DFT results

r2SCAN+rVV10+SOC gives the point defect La_Y (site 3 of 3) in N6ScY5 (C2/m, #12) (1 out of 15) an energy of substitution of 1.62 eV.
r2SCAN+rVV10 predicts that the point defect Mn_Nb (site 1 of 2) in Nb3Ni5Sb5 (C2, #5) (1 out of 6) has an energy of substitution of 1.28 eV.
r2SCAN+SOC predicts that the point defect Cd_Mg in Mg2Pd3Sn3 (P63/mcm, #193) (1 out of 8) (remark: doubtful: it includes the strain energy of another functional's geometry) has an energy of substitution of 0.58 eV.
r²SCAN gives Ge substituting for P (site 5 of 8) in In7GaP8 (Cm) (1 in 16) an energy of substitution of 1.58 eV.
LDA predicts that the point defect Mo_Sb in famatinite-type Cu3SbSe4 (1 out of 4) (remark: doubtful: it includes the strain energy of another functional's geometry) has an energy of substitution of 0.27 eV.
r²SCAN gives the point defect In_Te in TeO3 (tellurium trioxide) (R-3c, #167) (1 out of 8) (remark: doubtful) an energy of substitution of 4.04 eV.
rMS-RPBEl predicts that Pt substituting for Ru in VRuCoSi3 (R3m) (1 in 4) (remark: doubtful: it includes the strain energy of another functional's geometry) has an energy of substitution of -0.90 eV.
r²SCAN gives Mo substituting for Sb in tetradymite-type Sb2SeTe2 (R-3m) (1 in 14) (remark: doubtful: it includes the strain energy of another functional's geometry) an energy of substitution of 0.06 eV.
HSE06 predicts that the point defect Ni_Rh (8-fold site) in Ga3Rh4Sc (R-3m, #166) (1 out of 16) has an energy of substitution of 1.40 eV.
PBEsol gives the point defect Pb_Ag in AgBa4In (P4/mmm, #123) (1 out of 4) an energy of substitution of -1.20 eV.
PBEsol gives the point defect Cu_Cr in Cr (chromium) (Im-3m, #229) (1 out of 32) an energy of substitution of 1.26 eV.
PET-OMat-S (machine-learned potential) gives Zn substituting for Co in LaIrCoSi2 (I-4m2) (1 in 5) an energy of substitution of 1.08 eV.
HSE06 gives the point defect Ti_Sn in RuSn2 (I4/mcm, #140) (1 out of 16) an energy of substitution of -0.63 eV.
BEEF-vdW gives the point defect Al_Zn in O3Sr2Zn (C2/c, #15) (1 out of 4) (remark: doubtful: it includes the strain energy of another functional's geometry) an energy of substitution of -1.99 eV.
PBEsol gives In substituting for B in Mg3BN3 (P4/mmm) (1 in 8) an energy of substitution of 4.85 eV.
rMS-RPBEl predicts that Sb substituting for Ti in TiS (P63/mmc) (1 in 18) (remark: doubtful: it includes the strain energy of another functional's geometry) has an energy of substitution of 5.02 eV.
PBEsol predicts that the point defect Fe_Co (site 1 of 2) in C14 Laves phase Co2Nb (1 out of 24) has an energy of substitution of -0.09 eV.
rev-vdW-DF2 predicts that Mg substituting for Au in CaAuBi (Cmc21) (1 in 8) (remark: doubtful: it includes the strain energy of another functional's geometry) has an energy of substitution of 0.76 eV.
WC gives the point defect Zn_Al in AlAu (I4/mcm, #140) (1 out of 16) (remark: doubtful: it includes the strain energy of another functional's geometry) an energy of substitution of 0.80 eV.
r2SCAN+SOC predicts that the point defect Ca_Y in YP5 (yttrium pentaphosphide) (P21/m, #11) (1 out of 6) has an energy of substitution of 1.44 eV.
MACE-MPA-0 (machine-learned potential) predicts that Ti substituting for Ru in RuH (Fm-3m) (1 in 16) has an energy of substitution of -2.25 eV.
LDA gives the point defect S_O (6-fold site) in Ca4F2O3 (C2/m, #12) (1 out of 9) (remark: doubtful: it includes the strain energy of another functional's geometry) an energy of substitution of 3.17 eV.
r²SCAN gives Zn substituting for Al (site 2 of 2) in Fe4Al3Ge (P4/mmm) (1 in 12) (remark: doubtful: the cells may be in different spin or electronic states, so their differences needn't come from the stated change) an energy of substitution of 0.43 eV.
r2SCAN+D3(BJ) gives the point defect Cl_S (site 3 of 5) in S5Se5Sn3Zr2 (P3m1, #156) (1 out of 15) an energy of substitution of -0.22 eV.
r2SCAN+rVV10 gives the point defect S_Cl in Cs2NaFeCl6 (cesium sodium iron chloride) (I4/mmm, #139) (1 out of 18) an energy of substitution of 2.66 eV.
MACE-MPA-0 (machine-learned potential) predicts that the point defect Al_B in B6HfV2 (P-31m, #162) (1 out of 18) has an energy of substitution of 3.66 eV.
HSE06 gives Bi substituting for Al in RuAl2 (I4/mmm) (1 in 18) (remark: doubtful: it includes the strain energy of another functional's geometry) an energy of substitution of 4.42 eV.
rMS-RPBEl predicts that the point defect Zn_Cd (site 5 of 5) in ordered CdSe0.375Te0.625 (Cm, #8) (1 out of 16) (remark: doubtful: it includes the strain energy of another functional's geometry) has an energy of substitution of 0.05 eV.
PET-OMAD-S (machine-learned potential) gives In substituting for Hg (site 4 of 4) in Hg4Zn3Te7 (Cm) (1 in 12) an energy of substitution of -0.28 eV.
r²SCAN gives Pb substituting for In in Ni2AuIn2 (P4/mbm) (1 in 12) an energy of substitution of 0.69 eV.
BEEF-vdW predicts that the point defect Hf_Zr (15-fold site) in AlCZr3 (Cmcm, #63) (1 out of 18) (remark: doubtful: it includes the strain energy of another functional's geometry) has an energy of substitution of 0.00 eV.
r2SCAN+SOC predicts that the point defect K_Sr in Sb2SrZn (P4/nmm, #129) (1 out of 8) (remark: doubtful: it includes the strain energy of another functional's geometry) has an energy of substitution of 1.42 eV.